Simulation summary

rev-vdW-DF2 run on I/CoSi2(111) (adatom, Si-terminated surface, preadsorbed PF3 at 1.8 nm⁻²), cell cross-section 1.12 nm^2 finished: shortest I–Co bond length between adsorbate and surface = 2.67 Å, shortest I–Si bond length between adsorbate and surface = 2.71 Å